Computed values

trigonal Cu2AgSn2 in P-3m1 by SOGGA → computed bandgap energy 0.00 eV
monoclinic AuZnGaSe3 in Cm by HISS+SOC → computed bandgap energy 0.77 eV
PdSe2 in Pnnm by PBEsol+DMFT → computed bandgap energy 0.00 eV [experiment: PdSe2 (distorted pyrite-type orthorhombic, Pbca): band gap = 0.4 eV]
cubic VRhGe in F-43m by LDA (VWN) → computed bandgap energy 0.29 eV